Calculations on the Si–Ti complex (SiC–TiSi) in 4H-carborundum (space group P6₃mc) (4H polytype, charge -1, spin 1/2, on the quasi-cubic site of C and the quasi-cubic site of Si, about Cs symmetry, nucleus: Ti with 4 C at 1.98 to 2.36 Å and 3 Si at 2.35 to 2.64 Å, part of the defect and with the most spin) with DD-PBE0 on HSE06 geometries (remark: transition-metal guests' couplings missed their lab check; the orbital term is left out, and may be large) yield an A_dip(⁴⁷Ti) (A∥ = A_iso + 2A_dip) of 8.67 MHz.
Calculations on the Be–Ti complex (BeAl–TiAl) in 2H-aluminium nitride (charge -1, spin 1/2, about Cs symmetry, nucleus: Ti with 5 N at 1.91 to 2.74 Å, part of the defect and with the most spin) with PBEsol on HSE06 geometries (remark: transition-metal guests' couplings missed their lab check; the orbital term is left out, and may be large) yield an A_dip(⁴⁷Ti) (A∥ = A_iso + 2A_dip) of 13.6 MHz.
Calculations on Ga on Mg's site next to Ti on Mg's site in MgO (space group Fm-3m) (charge 0, spin 1/2, about C2v symmetry, nucleus: Ti with 6 O at 2.05 to 2.34 Å, part of the defect and with the most spin) with r²SCAN on HSE06 geometries (remark: transition-metal guests' couplings missed their lab check; this charge is never the stable one; the orbital term is left out, and may be large; in a test radical the isotropic part was over 25% off the all-electron value) yield an A_dip(⁴⁷Ti) (A∥ = A_iso + 2A_dip) of 13.7 MHz.
Calculations on Al on Ti's site next to F on O's site in rutile TiO2 (space group P42/mnm) (charge -1, spin 1/2, about C1 symmetry, nucleus: Ti with 6 O at 1.88 to 2.06 Å, 2.89 Å from the atom with the most spin) with DD-PBE0 on HSE06 geometries (remark: hardly checked against measurements for such a metal; the orbital term is left out, and may be large) yield an A_dip(⁴⁷Ti) (A∥ = A_iso + 2A_dip) of 1.55 MHz.